Compound	Symmetry	Functional	Result
Ba2MgIn2Bi4	C2/m	r2SCAN+rVV10	ε$_{2}$^inter(0.5 eV) 17; ε$_{2}$^inter(0.75 eV) 13; ε$_{2}$^inter(1 eV) 11; ε$_{2}$^inter(1.25 eV) 11; ε$_{2}$^inter(1.5 eV) 13; ε$_{2}$^inter(2 eV) 20
Pb$_{5}$STe$_{4}$	R-3m	r2SCAN+rVV10	valence-band separation E$_{v1}$ − E$_{v2}$ 0.34 eV
CeTlGeS4	P-1, No. 2	r2SCAN+rVV10 shifted to the HSE06 gap	direct-transition absorption onset at α = 1 × 10⁴ cm⁻¹ 3.01 eV; calculated energy difference ΔE (absorption onset minus band gap) 0.18 eV; direct-transition absorption onset at α = 10 × 10⁴ cm⁻¹ 4.95 eV; direct optical absorption coefficient α at λ = 589 nm 0.00 per μm; ideal solar conversion efficiency of a 0.5 micron thick PV cell without phonon-assisted absorption 2.7 %
trirutile copper(II) tantalate	-	DFT-HSE06	m$_{h}$* in the heaviest direction 2.2 m₀; m*$_{DOS}$,h 2.8 m₀; VB effective density of states at room temperature 1.2e+20 cm^-3